At the DFT-r2SCAN level, PbIr2S4 [#227] shows a crystallographic density Dx of 8.06 g/cm3, an energy above the lowest-energy combination of other phases of 131 meV atom⁻¹ and an energy of cohesion of 4.55 eV atom⁻¹.

At the DFT-r2SCAN level, K2V2O5 [#43] shows a crystallographic density Dx of 2.74 g/cm3, an energy above the lowest-energy combination of other phases of 126 meV atom⁻¹, an energy of cohesion of 5.20 eV atom⁻¹ and a DOS at EF of 0.12 per eV per atom.